Computed values

Compound & Case & Theory & Remark & Quadrupole coupling C_Q of ¹⁷O [MHz] \\
\hline
non-crystalline InGaZnO₄ formed by cooling at 3 kelvin per picosecond & O atom (bonded to 1 In, 2 Ga and 1 Zn; 2.66 Å from the defect) at an O vacancy (charge 0; the missing O was bonded to 1 In, 1 Ga and 1 Zn; nearest metals In at 1.7 Å, Zn at 2.0 Å, Ga at 2.1 Å, Zn at 2.8 Å and Ga at 3.1 Å) & HSE06 on r2SCAN geometries & such values missed their lab check; a learned potential made the glass; it may ionize in a larger cell & -4.57 \\